DFT results

Q: What does LAK on r²SCAN geometries give for an H atom (of a hydroxyl; nearest O at 0.993 and 1.67 Å; its O has Ga at 1.88 Å (which has 4 O), Zn at 1.96 Å (4 O)) at interstitial H (charge +1; as a hydroxyl; nearest metals Zn at 2.4 Å, Ga at 2.4 Å, Zn at 2.5 Å, Zn at 2.7 Å and Ga at 2.9 Å) in amorphous Ga-Zn-O with Ga:Zn = 1:2 (remark: such values missed their lab check, which had only other elements; a learned potential made the glass)?
A: The ²H quadrupolar coupling constant (C_Q) is 0.205 MHz and the ηQ is 0.12.

Q: What does hybrid DFT (HSE06) give for a defect pair of a zirconium-on-aluminum substitution and a hafnium-on-aluminum substitution in alpha-aluminum(III) oxide (No. 167) (charge +1, spin 1/2, about C3 symmetry, nucleus: Al with 6 O at 1.83 to 2.01 Å, 3.49 Å from the atom with the most spin, mean of 3 alike) (remark: the isotropic part lacks core polarization)?
A: The ²⁷Al isotropic hyperfine coupling constant is 2.84 MHz and the b(²⁷Al) = (A∥ − A_iso)/2 is 0.46 MHz.

Task: estimate the RPBE on r²SCAN geometries result for Pd_Ti substitutional defect in amorphous Ti42C17N41 (average over sites) (remark: not checked against measurements; a learned potential made the glass; some hops differ from the host atom's; only 1 site gave a value; sites were chosen for an easy hop of the host's atom).
Answer: defect-pair binding energy with a neighbouring V_Ti (positive: attractive, negative: repulsive) 0.70 eV

Q: What does r²SCAN+rVV10 give for the band of the Hf-O stretch of OH bonded to Hf (mixed with the bend of OH bonded to Hf; the 3rd highest in wavenumber of 3 such; 2 modes per cell) at the reacting site before the step Hf-O-H* + SiH(NMe2)3 → Hf-O-SiH(NMe2)2* + HNMe2 (earlier: HfCl4 binds at O-H and loses Cl as HCl, then H2O replaces the grafted group's Cl with OH, releasing HCl (three times)) on hydroxylated α-cristobalite SiO2(101) (single silanols, 4.9 OH/nm²) (supercell cross-section 1.6 nm²) (remark: such values missed their lab check in r2SCAN+rVV10)?
A: The minimum harmonic wavenumber among the band's modes is 536 cm⁻¹, the ν̃_harm of the band's highest-wavenumber component is 552 cm⁻¹, the harmonic infrared absorption frequency for surface-normal polarisation is 538 cm⁻¹ and the harmonic wavenumber for an electric field parallel to the surface is 546 cm⁻¹.

Q: What does r²SCAN+rVV10 give for initially bare Mo(211), after adsorbing 8.3 N per nm² (0.97 nm² cell) (remark: a rebuilt layer, which a real surface needn't reach; r2SCAN+rVV10's magnetism here may be an artefact)?
A: The mean net atomic charge (Bader) before modification, surface Mo that gains 2 added N neighbors is -0.10 e, the q_Mo from Bader analysis, averaged over surface Mo with 2 bonded added N, after modification is 0.72 e, the average initial length of the Mo–Mo back bonds left unbroken by the modification, for surface Mo atoms that bond to 2 added N is 2.664 Å and the post-modification average Mo–Mo back-bond distance (unbroken bonds) at surface Mo sites with 2 added N is 2.785 Å.

Q: What does r²SCAN+rVV10 give for the reaction F* + SiF3* → SiF4 (ligand's removal by a reducing agent's fragment; following SiF4 → SiF3* + F*; the grafted Si is bonded to three Ta of the surface) on clean Ta(110) (periodic surface cell, 1.23 nm²) (remark: not checked against measurements; other bonds change too)?
A: The reaction energy to the separated products is 2.32 eV, the ΔE(ads. products), pre-desorption reaction energy is 0.12 eV and the product desorption energy is 2.19 eV.

Q: What does r²SCAN+rVV10 give for layered hexagonal (held flat) ZnO with Zr on 4.17% of the cation sites and compensating vacancies on 4.17% of the cation sites (stress-free, one quasi-random Zn44Zr2O48 cell)?
A: The cell volume per cation is 22.63 Å^3 and the lattice constant ratio (c/a) is 1.301.

Task: estimate the RPBE + transition-state theory with a kT/h prefactor result for an O dangling bond backed by one Si near the interface of SiO2 on Si0.5Ge0.5(001) with the in-plane lattice constant of Si (5.3 Å into the amorphous SiO2 from interface 1, total charge 0, reaction: O-H + H′2 → O-H′ + HH′) (remark: one path at one site in one model; the products have a lower arrangement; the same calculation in HSE06 missed its lab check).
Answer: base-10 logarithm of the reverse rate constant (s⁻¹) including zero-point energy at 125 °C -22.0 and base-10 logarithm of the reverse rate constant (s⁻¹) including zero-point energy at 400 °C -7.5

Q: What does TASK give for an O vacancy with added 2 H near the interface of amorphous HfO2 on amorphous Al2O3 (0.1 Å into the amorphous Al2O3 from interface 1) (remark: one site in one model; a metastable level in HSE06; the passivant doesn't stay bonded at the defect; includes a wider rearrangement of the stack; the same calculation in HSE06 missed its lab check)?
A: The Et − Ev (+4/+3), a-HfO2 is 4.94 eV and the Et − Ev (+3/+2), a-HfO2 is 0.05 eV.

Q: What does RPBE ΔSCF on r²SCAN+rVV10 geometries give for a Cl atom (bonded to 3 Ag of the surface) of the adsorbed product of the step MoCl5 → MoCl4* + Cl* on clean Ag(111) (surface coverage 0.87 nm⁻²) (remark: not checked against measurements; may be in another magnetic state; the product may have lower forms)?
A: The Cl 2p3/2 binding energy shift relative to Cl bonded to H in gas-phase HCl (work function of the adsorbate-free surface added) is -6.46 eV.

Q: What does PBEsol ΔSCF on r²SCAN+rVV10 geometries give for a Si atom (bonded to 3 O and C) of intact adsorbed SiPh(OMe)3 on bare Cu(111) (coverage 0.67 per nm²) (remark: not checked against measurements)?
A: The core-level Si 2p3/2 binding-energy shift (relative to Si bonded to 3 O and C in gaseous SiPh(OMe)3, after adding the adsorbate-free surface's work function) is 0.08 eV.

Q: What does PBEsol on rescaled r²SCAN geometries give for interstitial phosphorus in Al3Ni2 (No. 164) (P on the Al site with the host atom pushed off it, p(PH3) = p(H2) = 1 bar, assuming no compound formation) (remark: not checked against measurements; beyond the dilute limit, so only a formal value)?
A: The common logarithm of the equilibrium P-to-host atom ratio in solid solution at 800 °C is -1.4.

Q: What does r²SCAN on r²SCAN+rVV10 geometries give for an unsupported (111) nanosheet comprising 6 cationic layers of m-Hf0.5Zr0.5O2 (P21/c) (Hf and Zr in alternate planes, bare, doped with 1 Ge for Hf per 49 Å² cell, dopants in the outermost cation layer) (remark: not checked against measurements; includes a lasting rearrangement of the host)?
A: The solution energy E_sol of Ge from rutile-type GeO2, with release of monoclinic HfO2 is 0.183 eV per Ge and the change in vacuum-level offset upon doping (face nearer the dopants minus far face) is 0.40 eV.

Q: What does hybrid DFT (HSE06) give for the •Si≡C3 defect near the Al2O3/4H-SiC(0001) interface (0.8 Å into the 4H-SiC from interface 1, the Si face, (0001), of 4H-SiC against Al2O3, total charge 0, reaction: Si• + NH3 → Si-NH2 + H) (remark: one path at one site in one model; an end point may not be fully relaxed; the path dips below its start; not checked against measurements)?
A: The reaction energy ΔEr (EFS − EIS) is -0.44 eV.

Task: estimate the HSE06+D3(BJ) result for a regular Sn-Al bond with added F near the interface of amorphous Al2O3 on SnO(001) (0.7 Å deep in SnO, measured from interface 1) (remark: one site in one model; shallow levels aren't counted; the passivant doesn't stay bonded at the defect).
Answer: stable charge from the valence band maximum to the conduction band minimum of SnO -1 e

Q: What does ωB97X-D3(BJ) give for gaseous Sn(C2H5)2Cl2?
A: The dipole moment is 3.87 D.